1. AgAl (C2/m), (100) surface, 8.2 Å film: HSEsol theoretical band gap 0.00 eV
2. Mg2Zn3S3O2 (P1): r2SCANh theoretical band gap 3.07 eV
3. Sr2Fe2OSe2F2(100) surface (I4/mmm), 8.0 Å thick layer: HSEsol (remark: doubtful: the run may have ended in a false, metastable or unconverged electronic or spin state) theoretical band gap 0.00 eV
4. TaNiGe (Pnma): PBEsol+DMFT theoretical band gap 0.00 eV
5. ZrTi6Sb6 (P6/mmm): DFT (PBEsol) theoretical band gap 0.00 eV
6. Mn3Ga2Al(100) surface (Cmmm), 5.7 Å thick layer: DFT (PBEsol) theoretical band gap 0.00 eV
7. Sc6FeSe2(10-10) surface (P-62m), 6.3 Å thick layer: PBEsol+DMFT theoretical band gap 0.00 eV
8. Au5Cu4 (I4/mmm): r2SCAN+SOC theoretical band gap 0.00 eV
9. Ca2Rh(101) surface (I4/mcm), 11.5 Å thick layer: hybrid DFT (HSE06) theoretical band gap 0.00 eV
10. Cs2ZnSnSe4 (I-42m): DFT (r2SCAN) theoretical band gap 2.13 eV
11. Mg3La3PdAu2(10-10) surface (P-62m), 20.1 Å thick layer: HISS theoretical band gap 0.00 eV
12. Y4NbN5(110) surface (I4), 15.8 Å thick layer: DFT (r2SCAN) theoretical band gap 0.00 eV
13. CuAg3Cd2Ge2Te8 (C2): ωB97X theoretical band gap 4.55 eV
14. Mo6Ag(100) surface (Fmmm), 7.8 Å thick layer: HSE12s theoretical band gap 0.00 eV
15. NbRh(101) surface (P4/mmm), 11.4 Å thick layer: r2SCAN+D3(BJ) theoretical band gap 0.00 eV [experiment: bulk NbRh (L1_0, P4/mmm): band gap 0 eV (a metal, no gap)]
16. MgV4GaC2 (P-6m2), (11-20) surface, 5.8 Å film: HSEsol theoretical band gap 0.00 eV